Calculated properties

When a pair of neutral Fe and Bi atoms in vacuum (lowest electronic state found) is calculated with scalar-relativistic r2SCAN, the E(next) − E(lowest) for the electron configurations found at R = 1.2 Å is 0.27 eV, the E(next) − E(lowest) for the electron configurations found at R = 1.3 Å is 0.09 eV, the E(next) − E(lowest) for the electron configurations found at R = 1.4 Å is 0.07 eV, the E(next) − E(lowest) for the electron configurations found at R = 1.5 Å is 0.04 eV, the E(next) − E(lowest) for the electron configurations found at R = 1.6 Å is 0.38 eV and the E(next) − E(lowest) for the electron configurations found at R = 1.8 Å is 0.08 eV.